Crystal & System & Theory & Remark & Result \\
\hline
vitreous Ta₃N₅ & reaction Ta-N + HBr → Ta-Br + H-N of one molecule with one Ta-N bond, attack at the Ta of one TaN5 unit, on a typical 2.04 Å bond whose leaving N is shared by 4 Ta at 97°, 98° and 140° to it & r2SCAN+rVV10 & this method missed its lab check on reaction energies; a learned potential made the glass; other bonds change too; the search is unsure in glasses with a metal; the molecule splits at another bond first; the attacked bond doesn't fully break & reaction free energy (25 °C, 1 bar of each gas) 3.04 eV; reaction free energy (400 °C, 1 bar of each gas) 3.67 eV; reaction free energy (900 °C, 1 bar of each gas) 4.49 eV \\
amorphous SiO_x (x = 1.75) in a supercell of composition Si₄₀O₇₀ & reaction Si-O + HBr → Si-Br + H-O of one molecule with one Si-O bond, for a representative 1.63 Å Si–O bond, attacked Si coordinated by 3 O and 1 Si, leaving O by 2 Si, Si–O–Si angle 147° & r2SCAN+rVV10 & this method missed its lab check on reaction energies; the glass is a bond-switching model; the attacked bond doesn't fully break & reaction free energy (25 °C, 1 bar of each gas) 1.77 eV; reaction free energy (400 °C, 1 bar of each gas) 2.36 eV; reaction free energy (900 °C, 1 bar of each gas) 3.11 eV \\
densified form of amorphous SiO₂ & reaction Si-O + NH3 → Si-NH2 + H-O of one molecule with one Si-O bond, scission of a representative 1.62 Å bond, with 4 O around the attacked silicon and 2 Si subtending 137° at the leaving oxygen & r2SCAN+rVV10 & this method missed its lab check on reaction energies; the glass is a bond-switching model; other bonds change too; the attacked bond doesn't fully break & reaction free energy (25 °C, 1 bar of each gas) 2.03 eV; reaction free energy (400 °C, 1 bar of each gas) 2.67 eV; reaction free energy (900 °C, 1 bar of each gas) 3.48 eV \\
vitreous La₂Si₂O₇ & reaction Si-O + HBr → Si-Br + H-O of one molecule with one Si-O bond, scission of one 1.7 Å bond chosen for its low-energy product, with 4 O around the attacked silicon and 2 Si subtending 140° at the leaving oxygen & r2SCAN+rVV10 & this method missed its lab check on reaction energies; a learned potential made the glass; other bonds change too; the search is unsure in glasses with a metal; the molecule splits at another bond first & reaction free energy (25 °C, 1 bar of each gas) 0.01 eV; reaction free energy (400 °C, 1 bar of each gas) 0.59 eV; reaction free energy (900 °C, 1 bar of each gas) 1.32 eV \\
vitreous GeS₂ & reaction S-S + CH3OH → S-OCH3 + H-S of one molecule with one S-S bond, chosen typical bond 2.05 Å, attacked S 1×S + 1×Ge, leaving S 1×S + 1×Ge at 93° to the bond & r2SCAN+rVV10 & this method missed its lab check on reaction energies; a learned potential made the glass & reaction free energy (25 °C, 1 bar of each gas) 1.23 eV; reaction free energy (400 °C, 1 bar of each gas) 1.84 eV; reaction free energy (900 °C, 1 bar of each gas) 2.60 eV \\
hydrogenated amorphous carbon with 36 atomic percent hydrogen (simulated as C₉₆H₅₄) & reaction C-C + HBr → C-Br + H-C of one molecule with one C-C bond, at one 1.58 Å bond picked for a low transition state, with the attacked C bonded to 4 C, and the leaving C to 1 H and 2 C at angles of 110° and 125° to the bond & r2SCAN+rVV10 & this method missed its lab check on reaction energies; the glass is a bond-switching model & reaction free energy (25 °C, 1 bar of each gas) 0.87 eV; reaction free energy (400 °C, 1 bar of each gas) 1.50 eV; reaction free energy (900 °C, 1 bar of each gas) 2.31 eV \\
vitreous Y₂Si₂O₇ & reaction Si-O + HF → Si-F + H-O of one molecule with one Si-O bond, one reaction site chosen for a low transition state: 1.58 Å bond, attacked Si 4-fold coordinated by O, leaving O linked to 1 Si and 2 Y, making angles of 99° and 158° with the bond & r2SCAN+rVV10 & this method missed its lab check on reaction energies; a learned potential made the glass; other bonds change too; the search is unsure in glasses with a metal; the molecule splits at another bond first; the attacked bond doesn't fully break & reaction free energy (25 °C, 1 bar of each gas) 0.00 eV; reaction free energy (400 °C, 1 bar of each gas) 0.59 eV; reaction free energy (900 °C, 1 bar of each gas) 1.35 eV \\
vitreous In₂O₃ & reaction In-O + H2S → In-SH + H-O of one molecule with one In-O bond, a 2.32-Å bond chosen so that the product is low in energy, with 5 O on the attacked In and 4 In on the leaving O at 90°, 105° and 135° to the bond & r2SCAN+rVV10 & this method missed its lab check on reaction energies; a learned potential made the glass; other bonds change too; the search is unsure in glasses with a metal; the molecule falls apart with no barrier; includes a lasting rearrangement of the glass & reaction free energy (25 °C, 1 bar of each gas) 1.53 eV; reaction free energy (400 °C, 1 bar of each gas) 2.21 eV; reaction free energy (900 °C, 1 bar of each gas) 3.10 eV \\
amorphous SiO_x (x = 1.5) in a supercell of composition Si₄₄O₆₆ & reaction Si-Si + HCl → Si-Cl + H-Si of one molecule with one Si-Si bond, one 2.42-Å bond chosen because its product lies low, the Si under attack bonded to 2 O and 2 Si, the departing Si to 2 O and 2 Si at 102°, 111° and 117° to that bond & r2SCAN+rVV10 & this method missed its lab check on reaction energies; the glass is a bond-switching model & reaction free energy (25 °C, 1 bar of each gas) -0.63 eV; reaction free energy (400 °C, 1 bar of each gas) -0.03 eV; reaction free energy (900 °C, 1 bar of each gas) 0.75 eV \\
amorphous WO3 & reaction W-O + H2O → W-OH + H-O of one molecule with one W-O bond, at one 1.84 Å bond picked for a low product, with the attacked W bonded to 4 O, and the leaving O to 2 W at an angle of 122° to the bond & r2SCAN+rVV10 & this method missed its lab check on reaction energies; a learned potential made the glass; its cells are open ones, with large voids; the search is unsure in glasses with a metal & reaction free energy (25 °C, 1 bar of each gas) -0.86 eV; reaction free energy (400 °C, 1 bar of each gas) -0.25 eV; reaction free energy (900 °C, 1 bar of each gas) 0.52 eV \\
vitreous InGaZnO₄ & reaction In-O + HBr → In-Br + H-O of one molecule with one In-O bond, for one 2.09 Å bond chosen for a low-energy transition state, attacked In bonded to 5 O, leaving O bonded to 1 Zn and 2 In at 93° and 132° to that bond & r2SCAN+rVV10 & this method missed its lab check on reaction energies; a learned potential made the glass; other bonds change too; the search is unsure in glasses with a metal; the molecule falls apart with no barrier; includes a lasting rearrangement of the glass & reaction free energy (25 °C, 1 bar of each gas) 0.25 eV; reaction free energy (400 °C, 1 bar of each gas) 0.86 eV; reaction free energy (900 °C, 1 bar of each gas) 1.64 eV \\
vitreous ZnSnO₃ & reaction Zn-O + H2 → Zn-H + H-O of one molecule with one Zn-O bond, attack at the Zn of one ZnO4 unit, on a typical 1.99 Å bond whose leaving O is shared by 4 Zn at 90°, 109° and 113° to it & r2SCAN+rVV10 & this method missed its lab check on reaction energies; a learned potential made the glass; other bonds change too; the search is unsure in glasses with a metal; reducing the cations instead may be far more favourable & reaction free energy (25 °C, 1 bar of each gas) 1.36 eV; reaction free energy (400 °C, 1 bar of each gas) 1.86 eV; reaction free energy (900 °C, 1 bar of each gas) 2.53 eV \\
amorphous Si2N2O & reaction Si-O + CH3OH → Si-OCH3 + H-O of one molecule with one Si-O bond, at one 1.63 Å bond picked for a low transition state and for a low product, with the attacked Si bonded to 3 O and 1 N, and the leaving O to 2 Si at an angle of 120° to the bond & r2SCAN+rVV10 & this method missed its lab check on reaction energies; a learned potential made the glass; the attacked bond doesn't fully break & reaction free energy (25 °C, 1 bar of each gas) -0.02 eV; reaction free energy (400 °C, 1 bar of each gas) 0.73 eV; reaction free energy (900 °C, 1 bar of each gas) 1.67 eV \\
amorphous carbon-doped silicon oxide (SiCOH) with a methyl/Si molar ratio of one third (represented by Si₃₀C₁₀O₅₅H₃₀) & reaction Si-CH3 + HBr → Si-Br + CH4 of one molecule with one Si-CH3 bond, at one 1.84 Å Si–C linkage selected for a low-energy final state, target Si bonded to 3 O and 1 C, leaving C to 3 H and 1 Si, with Si–C–X angles of 111°, 111° and 111° & r2SCAN+rVV10 & this method missed its lab check on reaction energies; the glass is a bond-switching model & ΔrG at 25 °C and gas partial pressures of 1 bar each, with the by-product released as a gas -0.89 eV; ΔrG at 400 °C and gas partial pressures of 1 bar each, with the by-product released as a gas -0.85 eV; ΔrG at 900 °C and gas partial pressures of 1 bar each, with the by-product released as a gas -0.76 eV \\
vitreous Nb₂O₅ & reaction Nb-O + NH3 → Nb-NH2 + H-O of one molecule with one Nb-O bond, single 3.39 Å bond picked for low TS energy, attacked Nb 5-fold coordinated by O, leaving O 2-fold coordinated by Nb with its other bonds at 113° and 134° to this one & r2SCAN+rVV10 & this method missed its lab check on reaction energies; a learned potential made the glass; other bonds change too; the search is unsure in glasses with a metal; the attacked bond doesn't fully break; counted from a lower form of the glass & reaction free energy (25 °C, 1 bar of each gas) 0.01 eV; reaction free energy (400 °C, 1 bar of each gas) 0.64 eV; reaction free energy (900 °C, 1 bar of each gas) 1.44 eV \\
vitreous La₂O₃ & reaction La-O + HBr → La-Br + H-O of one molecule with one La-O bond, site: one bond selected for low TS energy, length: 2.53 Å, attacked La neighbours: 6 O, leaving O neighbours: 4 La, angles to the bond at O: 98°, 106°, 139° & r2SCAN+rVV10 & this method missed its lab check on reaction energies; a learned potential made the glass; other bonds change too; the search is unsure in glasses with a metal; the molecule falls apart with no barrier; the attacked bond doesn't fully break; includes a lasting rearrangement of the glass & reaction free energy (25 °C, 1 bar of each gas) -2.06 eV; reaction free energy (400 °C, 1 bar of each gas) -1.48 eV; reaction free energy (900 °C, 1 bar of each gas) -0.74 eV \\